Computed values

With MACE-MPA-0 (machine-learned potential), we obtain for hexagonal Al₃CoIr₂Ti₃ (space group P6̄2m) (remark: without LO-TO splitting) a highest zone-center phonon of 307 cm-1.
Calculations on trigonal In₂AgAuCo (space group P3m1) with r2SCAN (remark: without LO-TO splitting) yield a highest zone-center phonon of 196 cm-1.
With r2SCAN, we obtain for orthorhombic GaMgAsO (space group Pca2₁) (remark: without LO-TO splitting) a highest zone-center phonon of 454 cm-1.
With MACE-MPA-0 (machine-learned potential), we obtain for Y2AgGe (space group Amm2) (remark: without LO-TO splitting) a highest zone-center phonon of 163 cm-1.
With PBEsol, we obtain for MgTlBiCl6 (space group P312) (+2.4% biaxial strain in the (11-20) plane) (remark: without LO-TO splitting) a highest zone-center phonon of 272 cm-1.
Calculations on monoclinic Ga₂InSbAs₂ (space group Cm) with r2SCAN (remark: without LO-TO splitting) yield a highest zone-center phonon of 258 cm-1.
With PBEsol, we obtain for Y2HfTi3Ir4 (space group C222) (-0.8% uniaxial strain along [100]) (remark: without LO-TO splitting) a highest zone-center phonon of 329 cm-1.
With r2SCAN, we obtain for Y2In2GaN5 (space group R-3m) (remark: without LO-TO splitting) a highest zone-center phonon of 599 cm-1.
Calculations on MgO2 (space group Pa-3) (-4.5% biaxial strain in the (001) plane) with SevenNet-0 (machine-learned potential) (remark: without LO-TO splitting) yield a highest zone-center phonon of 730 cm-1.
With HSE06, we obtain for tetragonal Al₄CuNi₂ (space group I4/mmm) (remark: without LO-TO splitting) a highest zone-center phonon of 386 cm-1.
With MACE-MPA-0 (machine-learned potential), we obtain for cubic AlCoMn₂ (space group F4̄3m) (ε_[001] = +1%, uniaxial) (remark: without LO-TO splitting) a highest zone-center phonon of 276 cm-1.
With PBEsol, we obtain for rhombohedral Sr₄N₂HI (space group R3̄m) (remark: without LO-TO splitting) a highest zone-center phonon of 731 cm-1.
Calculations on trigonal Ir₂Cu (space group P3̄m1) with PET-OMat-S (machine-learned potential) (remark: without LO-TO splitting) yield a highest zone-center phonon of 237 cm-1.
Calculations on monoclinic Be₂MgTe₃ (space group Cc) with PBEsol (remark: without LO-TO splitting) yield a highest zone-center phonon of 468 cm-1.
With PBEsol, we obtain for cubic PdCu₄La (space group F4̄3m) (remark: without LO-TO splitting) a highest zone-center phonon of 270 cm-1.
With PBEsol, we obtain for β-Sn (space group I4₁/amd) ((100) biaxial strain, ε = +1.6%) (remark: without LO-TO splitting) a highest zone-center phonon of 138 cm-1. As measured, Sn (β-Sn, I41/amd) has a highest zone-centre phonon of 126.6 cm⁻¹ (Γ5 mode, zero-pressure value of fit to pressure data, Raman spectroscopy).